With DFT-r2SCAN, we obtain for rock salt gallium telluride (+1% uniaxial strain along [110]) a density of 6.489 g/cm³, a mean distance to the nearest neighbour of 2.920 Å, a shortest distance from Ga to its first shell of neighbours of 2.920 Å, a longest distance from Ga to its first shell of neighbours of 2.940 Å and a mean transverse strain of -0.325 %. In the lab, unstrained GaTe (monoclinic, C2/m) shows a density of 5.44 g/cm³.
With BEEF-vdW, we obtain for Mn4C2PSe (space group No. 187) a magnetic moment of 1.0 μB/atom.
Calculations on MnBBiO (space group No. 26) with DFT-PBEsol yield a formation energy of -0.4 eV/atom.
With r2SCAN+D3(BJ), we obtain for Nb5Te2 (space group No. 139) (+1% biaxial strain in the (001) plane) a strain normal to the (001) plane of -0.693 %.
Calculations on ScSbS2 (space group No. 15) with DFT-r2SCAN yield a density of states within about 0.2 eV of the Fermi level of 0.144 states/eV per atom.
Calculations on Co2CuIn2 (space group No. 139) with DFT-PBEsol (remark: doubtful) yield a density of states within about 0.2 eV of the Fermi level of 0.868 states/eV per atom.
With MVS, we obtain for Cu3Au-type PtNi3 (+3.6% shear strain between [110] and [001]) a reflectance at 589 nm of 69.17 %, a refractive index at 589 nm of 2.512, an extinction coefficient at 589 nm of 4.501, a refractive index at 193 nm of 1.269 and an extinction coefficient at 193 nm of 1.637.
Calculations on BaSrTiS4 (space group No. 11) with PBEsol0 yield a calculated smallest direct gap of 3.881 eV.
With DFT-r2SCAN, we obtain for MnGe2 (space group No. 123) (spins ferromagnetic) (remark: doubtful) a volume of 16 Å³/atom.
Calculations on Co6PtGe4 (space group No. 156) (-3% biaxial strain in the (0001) plane) with DFT-PBEsol yield a strain normal to the (0001) plane of 4.127 %.
Calculations on MgAu5Zn2 (space group No. 139) with DFT-PBEsol yield a bulk modulus of 140 GPa.
With DFT-r2SCAN, we obtain for Cs2Rh2NiS4 (space group No. 67) a density of 4.790 g/cm³, a mean distance to the nearest neighbour of 2.507 Å, a lattice constant a of 10.03 Å, a lattice constant b of 14.86 Å and a lattice constant c of 6.126 Å.